Simulation summary

Ag4Sn [I4/m] was studied in r2SCAN+D3(BJ)+SOC, where its electronic DOS in a window of about ±0.2 eV centered on the Fermi energy equals 0.248 states/eV per atom.
Pd6Zn2B(111) surface [Fm-3m] (9.1 Å slab) was studied in PBEsol (remark: doubtful), where its electronic DOS in a window of about ±0.2 eV centered on the Fermi energy equals 0.269 states/eV per atom.
SrYPt2P2(11-20) surface [P-3m1] (6.1 Å slab) was studied in PBEsol, where its electronic DOS in a window of about ±0.2 eV centered on the Fermi energy equals 0.771 states/eV per atom.
V5Se4(101) surface [I4/m] (12.3 Å slab) was studied in r2SCAN+SOC (remark: doubtful: the cells may differ in a second way, such as a distortion that only some of them made, so their differences needn't come from the stated change), where its electronic DOS in a window of about ±0.2 eV centered on the Fermi energy equals 0.610 states/eV per atom.
LaSc5Zn4(101) surface [P4/mmm] (9.8 Å slab) was studied in vdW-DF3-opt2, where its electronic DOS in a window of about ±0.2 eV centered on the Fermi energy equals 1.323 states/eV per atom.
Sc2HfIn3(110) surface [P4/mmm] (4.5 Å slab) was studied in HSE12s, where its electronic DOS in a window of about ±0.2 eV centered on the Fermi energy equals 0.890 states/eV per atom.
Ti3In(111) surface [Pm-3m] (4.7 Å slab) was studied in PBEsol, where its electronic DOS in a window of about ±0.2 eV centered on the Fermi energy equals 2.147 states/eV per atom.
Within GAM, TiMo6 [Fmmm] is found to have an electronic DOS in a window of about ±0.2 eV centered on the Fermi energy of 0.710 states/eV per atom.